DFT results

r²SCAN+rVV10 gives BaYCuTe3 [P21/m] a field gradient Vzz (Ba) of 2.42 ×10²¹ V/m², a field gradient's asymmetry (Ba) of 0.07, a quadrupole coupling size (Ba) of 13.8 MHz, a highest NQR line (Ba) of 6.91 MHz, a field gradient Vzz (Y) of -1.41 ×10²¹ V/m² and a field gradient's asymmetry (Y) of 0.09.